Computed values

Within r2SCAN, a Ni$_5$Ir$_4$(301) slab (I4/mmm) is found to have a γ$_{surf}$ of 2.22 J m-2.
GeNb$_2$O$_6$ (Pnma) was studied in HSE06, where its calculated E$_g$^dir equals 2.74 eV.
Mo12(CN)N8 (Imm2) (no spin) was studied in r2SCAN, where its atomic volume equals 10.8 Å³/atom.
Fe8Ni (C2/m) was studied in r2SCAN, where its site magnetic moment (max.) equals 2.89 μB, its magnetization equals 2.48 T, its abs(P(E$_F$)) equals 24 % and its energy of the lowest non-ferromagnetic order relative to the ferromagnetic state equals 191 meV per magnetic atom.
Ta$_2$MoTe$_6$ (C2/m) was studied in r2SCAN+D4, where its net magnetization equals 0.00 μB per atom.
NiCoCr$_4$S$_8$ (F$\bar{4}$3m) was studied in r2SCAN, where its E$_{form}$ equals -0.92 eV/atom.
an AgCdGaTe$_3$(010) slab (Cc) was studied in r2SCAN+rVV10, where its γ$_{surf}$ equals 0.39 J m-2.
Within r2SCAN, LaMnFeGe$_2$ (I$\bar{4}$m2) is found to have a crystallographic density D$_x$ of 6.93 g/cc, a decomposition energy (negative if stable) of 37 meV per atom, an energy of cohesion of 4.45 eV/atom and a density of states at the Fermi level of 0.20 per eV per atom.
Within r2SCAN, BeGeAsP (Cc) is found to have a crystallographic density D$_x$ of 4.19 g/cc, a decomposition energy (negative if stable) of 3 meV per atom and an energy of cohesion of 3.77 eV/atom.
Within r2SCAN, a chalcopyrite AgAlTe$_2$(101) slab is found to have a γ$_{surf}$ of 0.33 J m-2.
Mg2SnGeP4 (I-4) was studied in r2SCAN, where its shear modulus equals 32 GPa and its modulus of elasticity equals 83 GPa.
Within PBEsol, Ti4Hg2N (Fd-3m) is found to have a crystallographic density D$_x$ of 9.44 g/cc, a decomposition energy (negative if stable) of 207 meV per atom and a density of states at the Fermi level of 0.88 per eV per atom.
Within PBEsol, a Zr$_4$Co$_2$In$_5$(10$\bar{1}$) slab (P2/m) (no spin) is found to have an electron work function of 4.49 eV.
V5Al2C3 (R-3m) was studied in r2SCAN, where its E$_{form}$ equals -0.60 eV/atom.
PbY3N2 (P63/mmc) was studied in r2SCAN, where its atomic volume equals 18.9 Å³/atom.
Cu2ZnGeTe2S2 (C2) was studied in r2SCAN, where its net magnetization equals 0.00 μB per atom.
Within r2SCAN+rVV10, a neutral Te vacancy defect in Sr$_2$Bi$_2$Te$_5$ (P$\bar{3}$m1) is found to have a change in net magnetic moment per vacancy of 0.00 μB.
The (10-10) surface of Zr5Sn3C (P63/mcm) was studied in RPA, on RPBE's structures, where its adsorption energy of CO in the random phase approximation equals -1.49 eV.
Sr7Mn6O19 (C2/m) was studied in r2SCAN, where its shear modulus equals 61 GPa and its modulus of elasticity equals 157 GPa.
Within r2SCAN+U, a neutral O vacancy in Sr2NiWO6 (I4/m) is found to have a change in net magnetic moment per vacancy of 2 μB.
Ag on the Cd site in HgCd$_2$S$_3$ (Cc) was studied in the study of a defect (r2SCAN+rVV10, along one configuration coordinate), where its FWHM of the defect emission band at 300 K equals 0.23 eV.
A (20$\bar{1}$) slab of ZnNi$_2$O$_3$(O$_2$) (C2/m) was studied in RPBE (remark: relaxed again to a volume 8% larger than its try's), where its E$_{ads}$(H) from RPBE equals -0.771 eV, its *CO adsorption energy ΔE from RPBE equals -0.24 eV and its RPBE adsorption energy of H relative to that of CO equals -0.53 eV.
Within r2SCAN, CaAl2Si2-type BaCd$_2$As$_2$ is found to have a net magnetization of 0.00 μB per atom.
Within r2SCAN, a D022 VNi$_3$(112) slab (no spin) is found to have a γ$_{surf}$ of 2.55 J m-2.